Formula & Space group & Case & Method & Remark & Result & lab value \\
\hline
monoclinic CaMn$_2$Si$_4$O$_{12}$ & C2, monoclinic & - & LDA & - & largest atomic spin magnetic moment 3.564 μB & - \\
rhombohedral LiMn$_4$O$_8$ & R$\bar{3}$m, rhombohedral & uniaxially strained by +2% along [0001], zero transverse strain & PBEsol & - & largest atomic spin magnetic moment 2.314 μB; E$_{strained}$ − E$_{unstrained}$ 0.694 meV atom⁻¹; uniaxial stress (tension positive) 0.682 GPa & - \\
rhombohedral Bi$_2$FeAlO$_6$ & R3, rhombohedral & (0001) biaxial strain, ε = -2% & PBEsol & not the ground state & largest atomic spin magnetic moment 3.923 μB; mean in-plane normal stress in the tension-positive convention -7.154 GPa & - \\
rhombohedral manganese sulfide & R$\bar{3}$m, rhombohedral & (0001) in-plane biaxial strain of -3.6%, no out-of-plane cell relaxation & PBE+U & - & largest atomic spin magnetic moment 4.434 μB & unstrained MnS (α, Fm-3m): ordered moment 5 μB (for Mn, low temperature, neutron diffraction) \\